DFT results

formula	symmetry	case	theory	remark	result
Na2PtVO4	C2/m	constrained to the Na2NiVO4 lattice	PBE	-	mean NN distance 2.034 Å; average distance from the Pt site to its 6 nearest neighbors 2.207 Å
NiCu2Zn	P4/mmm	-	r2SCAN	doubtful	Fermi-surface average of v_F 6.575 10⁵ m/s
CuPt-ordered Ga2PAs	-	[11-20] axis strained uniaxially by -1%	PET-OMAD-S (machine-learned potential)	-	atomic volume 21 A^3/atom
SiSn	P3m1	-	GFN1-xTB (tight binding)	-	incompressibility 64 GPa
MnCoPt3Fe3	P-4m2	-	r2SCAN	-	density of electronic states g(E) within roughly 0.2 eV on either side of the Fermi level 0.582 states/eV per atom; spin polarisation near the Fermi level -50.19 %; largest atomic spin magnetic moment 3.902 Bohr magnetons
Si4GeC2Sn	Pm	Pm order with 71% unlike pairs	PBEsol	-	density of electronic states g(E) within roughly 0.4 eV on either side of the Fermi level 0.215 states/eV per atom
InSe	-	two-dimensional crystal, under an in-plane biaxial strain of -2%	PET-OMat-S (machine-learned potential)	without LO-TO splitting	maximum zone-center phonon frequency (no LO-TO splitting) 222 cm-1
wurtzite ZnS	P6_3mc	+2% biaxial strain parallel to (10-10)	Stillinger-Weber (force field)	-	strain energy 4.538 meV per atom; average in-plane normal stress (+ tensile, − compressive) 1.790 GPa